First-principles data

formula & system & method & remark & minimum bond length d(Ge–Se) for Ge in 5-fold coordination [Å] & maximum Ge-Se distance for Ge with 5 neighbors [Å] \\
\hline
monolayer GeSe (SnS type) & optimized from a polar starting geometry & r2SCAN+rVV10 & not checked against measurements & 2.53 & 3.45 \\